DFT results

## intermetallic Sc2Ir2Zn (Immm)
DFT (r2SCAN) results
first-neighbor distance r(Ir–Zn): 2.54 Å
first-neighbor distance r(Sc–Ir): 2.73 Å